First-principles data

AgAl2AuO4 (P-6m2), point defect Ge_Al, 1 out of 8 by r2SCAN -> length of lattice vector a 2.887 Å, cell parameter along the c axis 12.53 Å, ⟨d_NN⟩ (dopant site, 6-fold coordination) 1.917 Å, relative change in volume per atom 2.138 %
Al4Co2PtRu (C2/m), point defect Ni_Co, 1 out of 8 by MS-PBEl -> mean density of states in a window of roughly ±0.4 eV centred on E_F 0.329 states/eV per atom